DFT results

When interstitial Be in IrO2 (P42/mnm) is calculated with RPBE on r2SCAN geometries (remark: not checked against measurements), the solution energy (against bulk Be) is -1.65 eV. We ran BEEF-vdW on rev-vdW-DF2 geometries on an ordered monolayer of the carboxylic acid C12H24O2 (R-COOH → RCOO* + ½ H2, R = undecyl) on unmodified RuAl (110) surface (3.19 molecules per nm², 2 per cell) (remark: not checked against measurements; r2SCAN+rVV10's magnetism here may be an artefact) and found that its reaction energy per molecule (from the uncoated surface and the gas, negative if favourable) is -1.69 eV and its work function of the uncoated surface is 4.91 eV.